When RbAu4In6 (space group P-6m2) (r2SCAN structure) is calculated with r2SCAN, the ρ₀λ product along a (constant mean free path approximation) is 22.1 ×10⁻¹⁶ Ω m², the product of bulk resistivity and electron mean free path for current along c, with constant mean free path is 12.4 ×10⁻¹⁶ Ω m² and the ρλ product (constant mean free path, from the direction-averaged conductivity) is 17.5 ×10⁻¹⁶ Ω m².